Simulation summary

PET-OMat-S (machine-learned potential) run on MnFeNi2 in I-4m2 finished: volume = 11 Å³ per atom
DFT-PBE run on LiPt6Pd in P4/mmm finished: lattice constant a = 3.910 Å, lattice constant c = 7.857 Å
DFT-PBE run on SnBiSbTe4, neutral Sn vacancy in a sheet, supercell size: 28 atoms finished: height between the outermost atoms = 11.07 Å, mean outward shift of the defect site's first shell of neighbours = -0.095 Å, largest shift of a host atom = 0.378 Å
WC run on Zn5SeTe4 in R3m finished: theoretical smallest direct gap = 0.818 eV
DFT-r2SCAN run on TaNbC2 in R-3m, (10-10) surface, 4.5 Å film finished: density of states within about 0.2 eV of the Fermi level = 0.414 states/eV per atom
PBE+D3(BJ) run on Ge2CO2 in I-4m2, sheet, 2 layers finished: mean distance to the nearest neighbour = 1.847 Å, height between the outermost atoms = 10.46 Å, mean spacing of the layers = 6.266 Å
PBE0@PBE run on SbBr3 in R-3, isolated sheet, 1-layer finished: theoretical smallest direct gap = 4.702 eV
SevenNet-l3i5 (machine-learned potential) run on Co2NiSn2S2 in C2/m finished: volume = 16 Å³ per atom